Simulation summary

compound	space group	system	method	remark	formation energy [eV/atom]
Ca₂AgInSe₄	I4̄2m	-	PBEsol+D3	doubtful: it includes the strain energy of another functional's geometry	-1.00
Hf₂ZrTaSe₈	Pm	-	HSE06+D3(BJ)	doubtful: it includes the strain energy of another functional's geometry	-1.35
TaTe₂	R3m	free-standing 2D crystal, 1-layer-thick film	HSE06+D3(BJ)	doubtful: it includes the strain energy of another functional's geometry	-0.19
Si3GeC4	Amm2	-	RPA@r²SCAN	-	-0.08
La₁₈Ir₃CoNi₂	P1̄	-	DFT-HSE06	doubtful: it includes the strain energy of another functional's geometry	-0.26
Mo₄BSi	P4/mcc	-	optPBE-vdW	doubtful: it includes the strain energy of another functional's geometry	-0.24
Hf3ZrS2Se6	Pm	-	TPSS	doubtful: it includes the strain energy of another functional's geometry	-1.44
HfRe₂	P6₃/mmc	-	vdW-DF-C09	doubtful: it includes the strain energy of another functional's geometry	-0.36
Mg4Pd3In	P4/mmm	-	r²SCAN+SOC	doubtful: it includes the strain energy of another functional's geometry	-0.57
TaTiCoRu₅	Pm	-	DFT-r2SCAN	-	-0.14
Hf3Co2CuAu2	Ama2	-	DFT-PBEsol	-	-0.45
TiVNi₂SiGe₃	C2/m	-	DFT-r2SCAN	-	-0.21
pyrochlore Sc2Si2O7	Fd-3m	-	SevenNet-l3i5 (machine-learned potential)	-	-3.07
TaNbWVS₈	Pmm2	-	r²SCAN+D3(BJ)-ATM	doubtful: it includes the strain energy of another functional's geometry	-1.17
Pd₂NiF₈	C2/m	-	DFT-r2SCAN	not the ground state	-1.61
Ca₂ZrPt₃Ge₄	P4̄m2	-	TPSS	doubtful: it includes the strain energy of another functional's geometry	-0.75
BaPb₅HfO₈	Immm	-	DFT-r2SCAN	-	-1.86
AuAsO₄	C2/c	-	DFT-r2SCAN	doubtful: two programs disagree under PBEsol	-0.83
VIr2	I41/amd	-	DFT-r2SCAN	-	-0.53
UB2C	Pmma	-	r²SCAN+D4	-	-0.46
V₂Pd₅	C2/c	-	DFT-HSE06	doubtful: it includes the strain energy of another functional's geometry	-0.41
Mo2Rh2Pt5	C2/m	-	optB88-vdW	doubtful: it includes the strain energy of another functional's geometry	-0.26
WMo₆	I4/mmm	-	DFT-HSE06	doubtful: it includes the strain energy of another functional's geometry	0.00
MgScZr	I4mm	-	DFT-r2SCAN	-	-0.05